Simulation summary

Q: What does LAK on r2SCAN geometries give for an O atom (bonded to 1 Ga and 2 Zn; 3.52 Å from the defect) at interstitial H (charge +1; as a hydroxyl; nearest metals Zn at 2.5 Å, In at 2.7 Å, Ga at 3.2 Å, Ga at 3.4 Å and Zn at 3.5 Å) in amorphous InGaZnO4 of low density (5.24 g/cm³) (remark: such values missed their lab check; a learned potential made the glass)?
A: The ¹⁷O quadrupolar coupling constant C_Q is 4.98 MHz.